## cubic ordered Ga₀.₂₅Al₀.₇₅P in P-43m, cubic, molybdenum interstitial defect, chemically ordered alloy, elemental reservoirs (Δμ_i = 0 for all species)
rev-vdW-DF2 with HSE06 band edges results
remark: a lower state may be missing; not checked against measurements
formation energy with the Fermi level at midgap: 3.03 eV
lowest-formation-energy charge state at midgap: 0.00 e